Calculated properties

crystal; symmetry; case; functional; remark; result
tetragonal barium titanate; -; substitutional phosphorus impurity at the barium site (P_Ba); DD-RSH-CAM; "the perfect host is probably unstable at 0 K; this charge state isn't settled"; "nearest-neighbour P–O distance, charge state +3 1.44 angstrom; off-centre displacement of the P atom at charge +3 1.27 angstrom; nearest-neighbour P–O distance, charge state +1 1.64 angstrom; off-centre displacement of the P atom at charge +1 1.16 angstrom"
HfZrO4 (HZO); Cmmm; phosphorus interstitial defect (P_i); hybrid DFT (HSE06); -; "nearest-neighbour P–O distance, charge state +5 1.55 angstrom; nearest-neighbour P–O distance, charge state +3 1.59 angstrom; nearest-neighbour P–O distance, charge state -1 1.84 angstrom; nearest-neighbour P–Hf distance, charge state -3 2.51 angstrom; nearest-neighbour P–Hf distance, charge state -4 2.50 angstrom; nearest-neighbour P–Hf distance, charge state -5 2.46 angstrom"